Ta₂BaSe₂S₄ (Cm) by optB88-vdW → electron effective mass m* 0.90 mₑ
FeSi2 (P4/mmm), Cu substituting for Fe, 1 in 8 by OFR2 → D(E) averaged from about 0.4 eV below to about 0.4 eV above E_F 0.330 states/eV per atom, spin polarization near E_F 38.75 %, net magnetic moment of the simulation cell (spin only) 2.28 μB, maximum local spin moment 0.489 μB
PdZn₃ intermetallic (I4/mmm), (100) slab, 5.7 Å slab by DFT-HSE06 → calculated energy band gap 0.00 eV
potassium thallium indium oxide K₂TlInO₄ (P2/m), gallium incorporated on the indium sublattice, 1 out of 4 by DFT-HSE06 → calculated largest eigenvalue gap in the neighborhood of the Fermi level 2.584 eV, calculated E_LUMO − E_HOMO 2.584 eV
Sr4GaSi3 (Pmm2), Ge substituting for Si (site 1 of 3), 1 in 12 by DFT-HSE06 (remark: doubtful: it includes the strain energy of another functional's geometry) → substitution energy E_sub -0.33 eV
Mn₂Fe₂NiPd₂ intermetallic (I4mm) by DFT-HSE06 → calculated energy band gap 0.00 eV
Ba₃Ga₂ intermetallic (P4/mbm) by DFT-HSE06 → D(E) averaged from about 0.4 eV below to about 0.4 eV above E_F 0.944 states/eV per atom
thortveitite-type Sc2Ge2O7 (C2/m), Be substituting for Ge, 1 in 6 by DFT-PBEsol → a-axis length 6.449 angstrom, b 8.673 angstrom, c lattice constant 4.932 angstrom, average distance from the impurity site to the 4 nearest atoms 1.620 angstrom, per-atom volume change ΔV/V_0 -1.513 %
scandium nickel aluminum silicide Sc₃NiAl₃Si₂ (P6̄2m), (101̄0) slab, 22.7 Å slab by DFT-r2SCAN → mean nearest-neighbour (NN) spacing 2.580 angstrom, film thickness t from the outermost nuclear positions 21.49 angstrom, min. internuclear distance 2.483 angstrom
copper manganese bismuth selenide CuMnBiSe₃ (P2₁/m), (010) slab, 7.8 Å slab by DFT-r2SCAN (remark: not the ground state) → electron affinity 4.27 eV
In₂ZnPdPt₂Hf₃, thin film exposing the (010) face, thickness ≈ 13 Å, indexed as {10-10} in the underlying hexagonal cell, Tl substituted for the outermost In by DFT-HSE06 → electron work function 4.20 eV
SrBiSe2F (P4/nmm) by rVV10 → volume 26.0 Å3/atom